Computed values

According to B2GP-PLYP-D3(BJ)//ωB97X-D3(BJ), the gas-phase dissociative ionization e⁻ + Li(dmae) → Li⁺ + dmae + 2 e⁻ (dmae: 2-dimethylaminoethoxo) (remark: not checked against measurements) has a 0 K thermochemical limit for the reaction of 9.79 eV.
According to r²SCAN, Ca5Ag3 (I4/mcm) (r2SCAN structure) has a ballistic conductance per unit area across the (001) plane of 0.329 ×10¹⁵ S/m², a ballistic conductance per unit area across the (100) plane of 0.369 ×10¹⁵ S/m², a ballistic conductance per unit area across the (110) plane of 0.369 ×10¹⁵ S/m², a ballistic conductance per unit area across the (101) plane of 0.363 ×10¹⁵ S/m² and a ballistic conductance per unit area across the (111) plane of 0.367 ×10¹⁵ S/m².
According to optB88-vdW//r2SCAN+rVV10, the reaction HfI4 → HfI3* + I* at a full inhibitor layer of acetylacetone (enol) (bound by Hacac → C5H7O2* + ½ H2; 2.7 per nm²) on clean (110) facet of W (simulation cell cross-section 1.48 nm²) (remark: not checked against measurements; from a constrained structure, not a true saddle) has an apparent barrier (transition state vs. separated reactants) of 1.02 eV, an activation barrier relative to the adsorbed state of 1.70 eV and a transition-state destabilization by the inhibitor (positive if raised), inhibited minus uninhibited surface at their respective best sites of 5.49 eV.
According to r²SCAN, interstitial O at the coherent twin boundary on (10-12) in Ru (P63/mmc) has a net atomic charge of O from Bader analysis, lowest-energy site in the fault of -0.99 e, a distance between oxygen and its closest atom at the energetically most favorable site in the fault of 1.962 Å, a Bader charge on O in the bulk-like region far from the fault of -0.98 e, a shortest interatomic distance to O at a site far from the fault of 1.883 Å and a V_rel (far from the fault) of 10.8 Å^3.